Calculated properties

Ir5 Mn1 [#65]; DFT (r2SCAN); shear modulus 194 GPa; elastic modulus (E) 481 GPa
Eu2Br5 [P21/m]; r²SCAN+rVV10; cell volume per atom 31 Å³ per atom
Al1 Ga1 N2 [#156]; G0W0@r²SCAN (with r²SCAN's spin-orbit coupling added); computed G0W0+SOC direct band gap 4.69 eV; computed offset of the smallest direct gap above the band gap in G0W0 with SOC 0.00 eV
NiPdSi2 [Pmc21], (110) surface; RPBE; RPBE ΔE_ads(*H) -0.50 eV